DFT results

Ti<sub>2</sub>VSi<sub>3</sub>(0 1 0) [Amm2], 5.6 Å thick by r2SCAN => work function 4.59 eV
CuAgAl<sub>2</sub>STe<sub>3</sub> [P1] by PBEsol => hole mass (harmonic mean over directions) 0.282 m_e, shear modulus (Hill average) 22.34 GPa, Young's modulus (Hill average) 59.52 GPa, highest zone-centre vibration of the computed cell 389.1 cm⁻¹, energy of mixing from Cu2Al2STe3 and Ag2Al2STe3 in the C2 structure 5.440 meV/atom, Poisson's ratio (Hill average) 0.332